Computed values

Compound & System & Method & Remark & Result \\
\hline
the asymmetric 54.0° grain boundary (-2 -11 8)/(-4 -1 2) (Σ63) in fcc Cu & - & LAK + Landauer transport & the same calculation in r2SCAN missed its lab check & specific resistance 0.196 fΩ m²; R̄ (incident from (-2 -11 8) grain) 18.9 %; R̄ (incident from (-4 -1 2) grain) 18.0 %; Landauer conductance per unit cross-sectional area 0.9388 ×10¹⁵ S/m² \\
amorphous InGaZnO4 of low density (5.24 g/cm³) & O atom (neighbours Ga at 1.82 Å (which has 4 O), Zn at 1.98 Å (5 O), In at 2.08 Å (5 O)), defect-free, quenched sample 7 & LAK ΔSCF on r²SCAN geometries & not checked against measurements; a learned potential made the glass & core-electron binding energy shift ΔCEBE of O 1s from the O mean in the defect-free film -0.39 eV \\